DFT results

Compound & Space group & System & Method & Result \\
\hline
laitakarite (Bi4Se3) & - & +1.6% equibiaxial strain in (0001) & optB88-vdW & strain energy per atom 3.239 meV/atom; ⟨σ_∥⟩ (tension positive) 1.000 GPa \\
MoSi2C3 & P3m1 & - & DFT-LDA & computed band gap E_g 0.00 eV \\
Al2PCl & R-3m & keeping the In2PCl lattice & GGA-PBEsol & average nearest-neighbor distance 2.781 Å; ⟨d⟩ from the Al site to its 6 NNs 2.909 Å \\
In2PAs & F-43m & - & GFN1-xTB (tight binding) & atomic volume 27.2 A^3/atom \\